DFT results

Calculations on cubic ScNi$_{4}$Ir (space group #216) with DFT-r2SCAN yield a free-carrier plasma energy without interband screening of 2.99 eV, a plasmonic figure of merit −ε′/ε″ at 633 nm of 0.28, a fraction of incident sunlight absorbed by an opaque specimen of 36 %, a fraction of daylight transmitted by a 10-nm-thick film of 19 % and an average interband ε₂ between 800 and 2500 nm of 58.
Calculations on rhombohedral Li$_{2}$MgPt$_{2}$Si$_{2}$ (space group #166) with DFT-r2SCAN yield a free-carrier plasma energy without interband screening of 6.25 eV, a lowest bare plasma energy over all polarisations of 1.97 eV, a first (lowest) plasmon energy of 16.74 eV, a plasmonic figure of merit −ε′/ε″ at 633 nm of 0.51, a fraction of incident sunlight absorbed by an opaque specimen of 38 % and a fraction of daylight transmitted by a 10-nm-thick film of 38 %.
Calculations on tetragonal TmRu$_{4}$B$_{4}$ (space group #142) with DFT-r2SCAN yield a free-carrier plasma energy without interband screening of 2.14 eV, a lowest bare plasma energy over all polarisations of 1.83 eV, a first (lowest) plasmon energy of 23.61 eV, a fraction of incident sunlight absorbed by an opaque specimen of 44 %, a fraction of daylight transmitted by a 10-nm-thick film of 17 % and a hyperbolic spectral bandwidth Δ(ħω) of 0.00 eV.
Calculations on cubic Hf$_{4}$Rh$_{7}$Ge$_{6}$ (space group #229) with DFT-r2SCAN yield a free-carrier plasma energy without interband screening of 2.11 eV, a first (lowest) plasmon energy of 20.52 eV, a fraction of incident sunlight absorbed by an opaque specimen of 47 %, a fraction of daylight transmitted by a 10-nm-thick film of 17 % and an average interband ε₂ between 800 and 2500 nm of 19.
With DFT-r2SCAN, we obtain for NbFe4Al (space group F-43m) a free-carrier plasma energy without interband screening of 3.19 eV, a first (lowest) plasmon energy of 19.11 eV, a fraction of incident sunlight absorbed by an opaque specimen of 40 %, a fraction of daylight transmitted by a 10-nm-thick film of 18 % and an average interband ε₂ between 800 and 2500 nm of 46.
With r2SCAN+rVV10, we obtain for rhombohedral Zr$_{5}$P$_{2}$S$_{4}$ (space group #166) a free-carrier plasma energy without interband screening of 2.14 eV, a lowest bare plasma energy over all polarisations of 0.79 eV, a first (lowest) plasmon energy of 19.61 eV, a plasmonic figure of merit −ε′/ε″ at 633 nm of 0.35, a fraction of incident sunlight absorbed by an opaque specimen of 45 % and a fraction of daylight transmitted by a 10-nm-thick film of 31 %.
With DFT-r2SCAN, we obtain for tetragonal Sr$_{2}$Pt$_{3}$AuAs$_{4}$ (space group #115) a free-carrier plasma energy without interband screening of 4.04 eV, a lowest bare plasma energy over all polarisations of 2.94 eV, a first (lowest) plasmon energy of 14.83 eV, a plasmonic figure of merit −ε′/ε″ at 633 nm of 0.35, a fraction of incident sunlight absorbed by an opaque specimen of 44 % and a fraction of daylight transmitted by a 10-nm-thick film of 41 %.
Calculations on Fe4Rh5Pt (space group P4/mmm) with DFT-r2SCAN yield a free-carrier plasma energy without interband screening of 5.04 eV, a lowest bare plasma energy over all polarisations of 3.83 eV, a first (lowest) plasmon energy of 19.90 eV, a fraction of incident sunlight absorbed by an opaque specimen of 37 %, a fraction of daylight transmitted by a 10-nm-thick film of 16 % and a hyperbolic spectral bandwidth Δ(ħω) of 0.00 eV.